DFT results

CaPdIn2, (001) film, about 8 Å thick, with Cd for the outermost In by HSE06 => electron work function 3.83 eV
Sb$_2$STe$_2$, As$_{\mathrm{Te}}$ (site 1 of 4) in a sheet, substitution level 1/8 by PBEsol+D3(BJ) (remark: doubtful) => electron work function 5.34 eV
Mo2RuCu [P4mm], (110) surface, 9.0 Å film by LDA => electron work function 5.08 eV
YSi$_2$, slab cut parallel to the (110) plane, roughly 8 Å in thickness, outermost Y sites occupied by Sc by HSE06 => electron work function 3.99 eV
RuIr2Co2, (0001) film, about 10 Å thick (on the ordered crystal's own axes), with Rh for the outermost Ir by LDA => electron work function 5.37 eV
(100)-oriented tetragonal Sn$_2$Si$_3$C$_2$Ge$_3$ surface [I$\bar{4}$m2, No. 119], 7.5 Å thin film by LDA (remark: doubtful: the cells may differ in a second way, such as a distortion that only some of them made, so their differences needn't come from the stated change) => electron work function 4.88 eV
Ga-III [I4/mmm], (001) surface, 11.2 Å film by LDA (remark: doubtful) => electron work function 4.26 eV; vs lab value: Ga (Cmce): work function = 4.2 eV (metallic)
(010)-oriented monoclinic ZrTi$_4$Mn surface [C2/m, No. 12], 8.9 Å thin film by r2SCAN => electron work function 4.07 eV